Computed values

cubic V3Si by r2SCAN meta-GGA -> electronic density of states near the Fermi level (within about 0.4 eV) 1.181 states/eV per atom
CaRuFeSi2 (I-4m2), neutral Si vacancy, 25-atom cell, from the pure elements by HSE06 hybrid DFT (remark: doubtful: it includes the strain energy of another functional's geometry) -> energy of formation -1.53 eV
NaCu3ZrSe2S2 (Cmm2) by r2SCAN meta-GGA (remark: doubtful: the cell is unstable against strain in DFT) -> G_H 12.11 GPa, Hill Young's modulus E_H 33.30 GPa, polycrystalline Poisson's ratio ν (Hill average) 0.375, longitudinal wave speed c_L in a polycrystal 3.706 km/s, aggregate shear-wave velocity V_S 1.656 km/s, Debye characteristic temperature from elastic data 198.4 K
tin germanide SnGe6 (P-1, #2), neutral V_Ge (site 4 of 6), 28-atom cell, Ge-rich by HSE06 hybrid DFT (remark: doubtful: it includes the strain energy of another functional's geometry) -> energy of formation 2.03 eV